DFT results

Formula & Symmetry & System & Functional & Result & experimental value \\
\hline
Ba3Sr3Sb2N2 & R-3m & - & DFT (r2SCAN) & E$_{form}$ -1.06 eV/atom & - \\
Zn15PbGe16As8P24 & P1 & (112) surface & DFT (r2SCAN) & surface energy σ 0.76 J/m² & - \\
Gd$_3$VO$_6$ (gadolinium vanadium oxide) & Cmc2$_1$, #36 & - & DFT (r2SCAN) & bulk elastic modulus 140 GPa & - \\
Cs$_2$TaNiSe$_4$ (cesium tantalum nickel selenide) & C2/c, #15 & neutral Ta vacancy & r2SCAN+rVV10 & change in total supercell magnetisation on introducing a vacancy -1 μB & - \\
NaCl (sodium chloride) & P6$_3$/mmc, #194 & - & hybrid DFT (HSE06) & theoretical band gap 6.13 eV & NaCl (NaCl structure, Fm-3m): band gap = 8.5 eV (approximate value) \\
PtS$_2$ (platinum sulfide) & R$\bar{3}$m, #166 & - & HSE06+D3 & E$_{form}$ -0.40 eV/atom & PtS2 (P-3m1): formation enthalpy = -26 kcal/mol (298 K) \\
intermetallic NbZnAl$_2$ & P4/mmm, #123 & - & DFT (r2SCAN) & magnetic moment 0.00 μB per atom & - \\
AlSiCN & P3m1 & - & r2SCAN+rVV10 & E$_{form}$ -0.96 eV/atom & - \\
P1 Sb1 Sc2 & P6$_3$/mmc, #194 & - & DFT (r2SCAN) & atomic volume 22.0 Å³ per atom & - \\
Sn2O3 & R-3 & - & r2SCAN+rVV10 & magnetic moment 0.00 μB per atom & - \\
Ba$_2$Lu$_2$O$_5$ (barium lutetium oxide) & Ima2, #46 & - & DFT (r2SCAN) & theoretical band gap 2.61 eV & - \\
SrMoN$_2$ (strontium molybdenum nitride) & P6$_3$/mmc, #194 & - & DFT (r2SCAN) & bulk elastic modulus 213 GPa & - \\